At the r2SCAN level, Mg₂Zn₄Se₄TeS in #8 shows a mass density of 4.483 g/cm³, a nearest-neighbor distance averaged over all atoms of 2.445 Å, a length of lattice vector a of 7.092 Å, a length of lattice vector b of 12.29 Å, a cell parameter along the c axis of 7.088 Å and an angle β between the conventional lattice vectors a and c of 109.5 °.